Computed values

CoAg2Cu(11-20) surface [R3m, no. 160], 8.1-Å-thick slab | hybrid DFT (HSE06) (remark: doubtful: it includes the strain energy of another functional's geometry) | surface energy 0.9 J/m²
CaAg2Sn(100) surface [Pmmn, no. 59], 12.2-Å-thick slab | LDA (VWN) (remark: doubtful: it includes the strain energy of another functional's geometry) | surface energy 0.9 J/m²
MnRh2Sb [I4/mmm], (100) surface, 6.1 Å film | MACE-MPA-0 (machine-learned potential) | surface energy 1.2 J/m²
V10Mo(100) surface [C2/m, no. 12], 15.9-Å-thick slab | DFT (r2SCAN) | surface energy 2.9 J/m²